Calculated properties

Calculations on Na3TeF [Pm-3m] (uniaxially strained by +1.2% along [111]) with HSE06+BSE yield a refractive index at 589 nm with excitons of 2.401.
Calculations on RbKMgH4 [I4mm] (under 20 GPa) with HSE06+BSE yield a refractive index at 589 nm with excitons of 2.062.
Calculations on MgLu2SiO6 [R-3] with HSE06+BSE yield a refractive index at 589 nm with excitons of 2.019.
Calculations on CaSc2SnO6 [R3] (on the lattice of CaY2SnO6) with HSE06+BSE yield a refractive index at 589 nm with excitons of 2.162.
Calculations on Ca4HfGe3O12 [P-1] with G0W0+BSE yield a refractive index at 589 nm with excitons of 1.947.
Calculations on rock-salt CsF [Fm-3m] with G0W0+BSE yield a refractive index at 589 nm with excitons of 1.590. When CsF (Fm-3m) is measured, the refractive index is 1.478 (291 K).
With HSE06+BSE, we obtain for LiLu2O3H [Immm] a refractive index at 589 nm with excitons of 2.254.
Calculations on pyrite-type SiN2 with HSE06+BSE yield a refractive index at 589 nm with excitons of 2.346.
With HSE06+BSE, we obtain for GaAl3N4 [P3m1] (uniaxially strained by -0.75% along [0001]) a refractive index at 589 nm with excitons of 2.225.
Calculations on MgTe (magnesium telluride) [F-43m] (+2.4% isotropic strain within the (001) plane) with HSE06+BSE yield a refractive index at 589 nm with excitons of 2.797.
With HSE06+BSE, we obtain for GaAl6BN8 [P-4m2] a refractive index at 589 nm with excitons of 2.243.
Calculations on AlB2N3 [Imm2] (uniaxially strained by -0.5% along [010]) with HSE06+BSE yield a refractive index at 589 nm with excitons of 2.162.